Simulation summary

unsupported (001) nanosheet comprising 6 cationic layers of orthorhombic Pca21-HfO₂, polar axis ∥ c, HF coverage of 1 per 26 Å² cell on each face, face signs from as-cut P / PBEsol on r2SCAN+rVV10 geometries (remark: not checked against measurements; the film left that phase as it relaxed, and what it became depends on the search) / excess energy per surface area (mean of both faces, relative to the crystal and free HF at 0 K): 0.254 J/m² / energy relative to the bulk monoclinic (P21/c) phase and free HF at 0 K: 129.1 meV per cation
unsupported (101) nanosheet comprising 8 cationic layers of orthorhombic Pca21-Hf₀.₅Zr₀.₅O₂, polar axis along c, alternating Hf/Zr layers, 3 OH⁻ added to the positive face and 3 H⁺ to the negative face per 1×2 cell (74 Å²) / one-shot HSE06 on r2SCAN+rVV10 orbitals and geometries (remark: not checked against measurements; includes the effect of the field from its faces' net charge) / excess energy per surface area (mean of both faces, relative to the crystal and free H2O at 0 K): 1.137 J/m² / energy relative to the bulk monoclinic (P21/c) phase and free H2O at 0 K: 392.5 meV per cation / energy change from the bare film (per pair of charges put on the faces, taking up H2O, negative if favorable): -2.041 eV
c-ZrO₂ (110) slab in vacuum (Fm-3m, 8 cation layers), before adsorption / r2SCAN on r2SCAN+rVV10 geometries (remark: not checked against measurements; the film left that phase as it relaxed, and what it became depends on the search) / excess energy per surface area (mean of both faces, relative to the crystal): 1.273 J/m² / energy relative to the bulk monoclinic (P21/c) phase: 530.0 meV per cation / magnitude of the difference between its faces' vacuum levels: 0.00 eV